Computed values

[HSE12] Rh2Ga2Sn (P-3m1): average volume per atom = 16.7 Å^3/atom
[HSE06] monoclinic PtAg2Sn4 (C2/m, no. 12): enthalpy of formation = -0.18 eV per atom